PET-OMat-S (machine-learned potential) gives CoMoSi (space group F4̄3m, cubic) a lowest optical-branch frequency at the BZ center (negative for an imaginary mode) of 257.1 cm^-1. PET-OMAD-S (machine-learned potential) predicts that Mo₃TaTi₂ (space group Cmmm, orthorhombic) has a lowest optical-branch frequency at the BZ center (negative for an imaginary mode) of 56.77 cm^-1. LDA predicts that NiFeSi₄ (space group R3̄m, rhombohedral) has a lowest optical-branch frequency at the BZ center (negative for an imaginary mode) of 115.4 cm^-1. MACE-MPA-0 (machine-learned potential) gives SrBa₂Si₆ (space group C2/m, monoclinic) a lowest optical-branch frequency at the BZ center (negative for an imaginary mode) of 68.84 cm^-1. PBE gives NbSiC₂ (space group R3m, rhombohedral) a lowest optical-branch frequency at the BZ center (negative for an imaginary mode) of 141.8 cm^-1. PBEsol gives NiPdCo (space group P3m1, trigonal) a lowest optical-branch frequency at the BZ center (negative for an imaginary mode) of 95.41 cm^-1. optB86b-vdW predicts that C (space group R3̄m, rhombohedral) has a lowest optical-branch frequency at the BZ center (negative for an imaginary mode) of 21.28 cm^-1. PBEsol predicts that Li₃Cl₂I (space group I4/mmm, tetragonal) (remark: doubtful) has a lowest optical-branch frequency at the BZ center (negative for an imaginary mode) of -95.35 cm^-1. PBE gives HgPdMgLi (space group F4̄3m, cubic) a lowest optical-branch frequency at the BZ center (negative for an imaginary mode) of 116.3 cm^-1. PET-OMAD-S+D3(BJ) (machine-learned potential) predicts that YLaGeI₂ (space group R3m, rhombohedral) has a lowest optical-branch frequency at the BZ center (negative for an imaginary mode) of 57.49 cm^-1. optB88-vdW gives HfNF (space group Pmn2₁, orthorhombic) (remark: doubtful) a lowest optical-branch frequency at the BZ center (negative for an imaginary mode) of -69.54 cm^-1. PET-OMat-S (machine-learned potential) gives AlGaMnCr₃ (space group P4mm, tetragonal) a lowest optical-branch frequency at the BZ center (negative for an imaginary mode) of 136.2 cm^-1. PBE predicts that SnGeSi₄ (space group Imm2, orthorhombic) has a lowest optical-branch frequency at the BZ center (negative for an imaginary mode) of 77.31 cm^-1. PBE predicts that Pb₃CdRh₂ (space group Fmm2, orthorhombic) has a lowest optical-branch frequency at the BZ center (negative for an imaginary mode) of 63.49 cm^-1. PBE gives Sn₂Pd₂TaSc (space group R3m, rhombohedral) a lowest optical-branch frequency at the BZ center (negative for an imaginary mode) of 81.00 cm^-1. PET-MAD-S 1.6+D3(BJ) (machine-learned potential) gives ScSb3Se2Te4 (space group Pm) a lowest optical-branch frequency at the BZ center (negative for an imaginary mode) of 39.80 cm^-1. MACE-MPA-0+D3(BJ) (machine-learned potential) predicts that SnPbI₆ (space group R3, rhombohedral) has a lowest optical-branch frequency at the BZ center (negative for an imaginary mode) of 28.71 cm^-1. PBEsol gives Sn₂ZnNi (space group P3̄m1, trigonal) a lowest optical-branch frequency at the BZ center (negative for an imaginary mode) of 120.1 cm^-1. PBEsol predicts that CuAg (space group P3m1, trigonal) has a lowest optical-branch frequency at the BZ center (negative for an imaginary mode) of 56.52 cm^-1. PBEsol gives Ge₃SSeTe (space group P3m1, trigonal) a lowest optical-branch frequency at the BZ center (negative for an imaginary mode) of -94.04 cm^-1. MACE-MPA-0 (machine-learned potential) gives NiPd (space group C2/m, monoclinic) a lowest optical-branch frequency at the BZ center (negative for an imaginary mode) of 87.16 cm^-1. PBE+D3 predicts that ordered InTe₀.₅Se₀.₅ (space group R3m, rhombohedral) has a lowest optical-branch frequency at the BZ center (negative for an imaginary mode) of 31.45 cm^-1. PBEsol predicts that ordered Sn₀.₅Si₀.₅O₂ (space group C222₁, orthorhombic) has a lowest optical-branch frequency at the BZ center (negative for an imaginary mode) of 62.13 cm^-1 and an average high-frequency dielectric constant of 2.818. PET-OMat-S (machine-learned potential) gives AlGa₄P₂As₃ (space group R3m, rhombohedral) a lowest optical-branch frequency at the BZ center (negative for an imaginary mode) of 45.11 cm^-1. PBEsol predicts that In2GaSb3 (space group Imm2) has a lowest optical-branch frequency at the BZ center (negative for an imaginary mode) of 40.00 cm^-1. PET-MAD-S 1.6 (machine-learned potential) predicts that WGeSi (space group I4mm, tetragonal) has a lowest optical-branch frequency at the BZ center (negative for an imaginary mode) of 188.7 cm^-1. PET-OMat-S (machine-learned potential) gives Ti5Te2Se2 (space group C2/m) a lowest optical-branch frequency at the BZ center (negative for an imaginary mode) of 85.89 cm^-1. PET-OMAD-S+D3(BJ) (machine-learned potential) predicts that MoSeTe (space group Pmma, orthorhombic) has a lowest optical-branch frequency at the BZ center (negative for an imaginary mode) of 31.01 cm^-1. PET-OMAD-S+D3(BJ) (machine-learned potential) gives InSbSeTe2 (space group R3m) a lowest optical-branch frequency at the BZ center (negative for an imaginary mode) of 58.10 cm^-1. PBE predicts that SnCdO₃ (space group C2/m, monoclinic) has a lowest optical-branch frequency at the BZ center (negative for an imaginary mode) of 65.12 cm^-1. SevenNet-l3i5 (machine-learned potential) gives VTiGe₄ (space group F222, orthorhombic) a lowest optical-branch frequency at the BZ center (negative for an imaginary mode) of 72.17 cm^-1. MACE-MPA-0 (machine-learned potential) predicts that Nb₂HfCN₂ (space group P3̄m1, trigonal) has a lowest optical-branch frequency at the BZ center (negative for an imaginary mode) of 76.70 cm^-1.